When monoclinic ClKO₃ is calculated with r2SCAN, the hole effective mass mh* at 19° from [001] is 7.1 m0, the effective hole mass along a direction tilted 19° from the normal to the b–c plane is 11 m0 and the effective mass of holes in the b direction is 12 m0. We ran r2SCAN+rVV10 on C₁₃H₇F₆N₅ (No. 15) and found that its m* of holes at 27° from the normal to (001) is 9.3 m0, its effective mass of holes in the b direction is 21 m0 and its hole effective mass at 5° from [101̄] is 24 m0. We ran r2SCAN+U on AlCoMg₁₄O₁₆ (No. 123) and found that its hole effective mass along the c axis is 2.5 m0. We ran r2SCAN on Sr₂Ga₂F₁₀·H₂O (No. 64) and found that its hole effective mass along the c axis is 6.8 m0, its effective mass of holes in the b direction is 16 m0 and its mh* (∥ a) is 22 m0. When AcNa₃Sb₂Se₆ (No. 12) is calculated with r2SCAN+rVV10, the effective mass of holes in the b direction is 0.53 m0, the hole effective mass perpendicular to the bc plane is 0.67 m0 and the hole effective mass along the c axis is 1.7 m0. We ran r2SCAN+U on Ba₂LaMoO₆ (No. 12) and found that its effective mass of holes in the b direction is 4.9 m0, its effective hole mass along the ab-plane normal is 5.2 m0 and its mh* (∥ a) is 30 m0. We ran r2SCAN+rVV10 on AgBiCsRb (No. 40) and found that its mh* (∥ a) is 2.0 m0, its effective mass of holes in the b direction is 3.2 m0 and its hole effective mass along the c axis is 6.5 m0. When SSe₇Y₄ (No. 1) is calculated with r2SCAN, the effective mass of holes in the b direction is 0.074 m0, the mh* (∥ a) is 0.18 m0 and the hole effective mass along the c axis is 4.4 m0. When Cs₂FeS₄V (No. 70) is calculated with r2SCAN+rVV10, the mh* (∥ a) is 8.6 m0. We ran r2SCAN+rVV10 on Br₅ClCs₂Ru (No. 107) and found that its mh (∥ ab) is 2.0 m0. We ran r2SCAN+rVV10 on Br₂Cl₄GeRb₂ (No. 139) and found that its mh (∥ ab) is 2.3 m0 and its hole effective mass along the c axis is 0.94 m0. We ran r2SCAN+U on CuFe₂O₁₄P₄ (No. 14) and found that its hole eff. mass (9° from a) is 4.8 m0, its effective mass of holes in the b direction is 4.9 m0 and its m* of holes at 9° from the normal to (001) is 15 m0.